Ru at the Σ5 (310)[001] symmetric tilt grain boundary in bcc Mo, substituting on the most open Mo site, one solute atom per 0.78 nm² | r²SCAN (remark: this method missed its lab check) | energy change on moving the solute from a substitutional site in bulk Mo to the segregation site -0.51 eV